LAK on r2SCAN geometries predicts that a Ga atom (bonded to 4 O; 3.46 Å from the defect) at an O vacancy (charge +2; the missing O was bonded to 2 In and 1 Ga; nearest metals In at 2.1 Å, Ga at 2.2 Å, In at 2.5 Å, In at 2.9 Å and In at 3.1 Å) in a-InGaO (In:Ga = 1:2) (remark: such values missed their lab check; a learned potential made the glass; includes a lasting rearrangement of the glass) has a ⁷¹Ga quadrupole coupling C_Q (eQV_zz/h) of 15.0 MHz.